crystal & system & method & remark & result \\
\hline
atomic S adsorbed on bare CoSi2(111), ending in a Si-Co-Si trilayer & 0.91 adsorbates per nm² & r²SCAN+rVV10 & not checked against measurements; a bond of the surface opens & binding energy to the surface (negative if bound) -4.91 eV \\
CH3NCH2 on Al/Co-terminated CoAl(110) & - & rev-vdW-DF2 & this method missed its lab check & ΔE_ads (negative for stable adsorption) -2.00 eV; reaction energy to form it from the gases CH4, NH3 and H2 1.10 eV \\
GaMe3 adsorbed on fluorinated bixbyite In2O3(111), with 10.1 F per nm² & molecularly adsorbed at 0.56 per nm² & r²SCAN+rVV10 & not checked against measurements; one of several forms of this termination; at best metastable, as a reacted form is lower in r2SCAN+rVV10; a bond of the surface opens & binding energy to the surface (negative if bound) -1.16 eV \\
benzaldehyde adsorbed on dried amorphous SiO2, with strained, exposed Si and 1.4 free OH per nm² & molecularly adsorbed at 0.69 per nm² & HSE06-D3//r²SCAN+rVV10 & the same calculation in r2SCAN+rVV10 missed its lab check; one small patch, and a learned potential made the glass; the surface is metastable, as it has a lower form; at best metastable, as a reacted form is lower in r2SCAN+rVV10 & binding energy to the surface (negative if bound) -1.49 eV \\
ZnMe2 adsorbed on hydroxylated monoclinic ZrO2(-111), with 4.5 bridging OH per nm² & molecularly adsorbed at 0.75 per nm² & ωB97M-V//r²SCAN+rVV10 & not checked against measurements; a bond of the surface opens & binding energy to the surface (negative if bound) -1.35 eV \\
SiF4 adsorbed on Si-terminated IrSi(011) (axes b < a < c) & - & RPBE//rev-vdW-DF2 & the same calculation in rev-vdW-DF2 missed its lab check & ΔE_ads (negative for stable adsorption) 0.10 eV; reaction energy to form it from the gases HF, SiH4 and H2 -4.53 eV \\
N2 on clean Ti(0001) & molecularly adsorbed at 0.84 per nm² & rev-vdW-DF2 & the same calculation in r2SCAN+rVV10 missed its lab check; the program warned about an electronic state & binding energy to the surface (negative if bound) -3.90 eV \\
BH3* on Co(0001) & - & optB88-vdW//rev-vdW-DF2 & the same calculation in rev-vdW-DF2 missed its lab check & ΔE_ads (negative for stable adsorption) -2.15 eV \\
hexafluorobutadiene adsorbed on Si(110), with one H on each top Si atom & molecularly adsorbed at 0.80 per nm² & RPBE-D3//r²SCAN+rVV10 & not checked against measurements & binding energy to the surface (negative if bound) -0.23 eV \\
GaMe3 adsorbed on Ir(111), with a quarter layer of O in fcc hollows (2×2) & molecularly adsorbed at 0.98 per nm² & vdW-DF2 & not checked against measurements; at best metastable, as a reacted form is lower in r2SCAN+rVV10 & binding energy to the surface (negative if bound) -0.59 eV \\
N2O adsorbed on bare anatase TiO2(101) & coverage 0.86 per nm², intact & rev-vdW-DF2//r²SCAN+rVV10 & - & binding energy to the surface (negative if bound) -0.40 eV \\
pyridine adsorbed on fluorinated rutile SnO2(110), with 4.7 terminal F and 4.7 bridging F per nm² & molecularly adsorbed at 0.78 per nm² & ωB97M-V//r²SCAN+rVV10 & not checked against measurements; depends on the slab's thickness & binding energy to the surface (negative if bound) -1.24 eV \\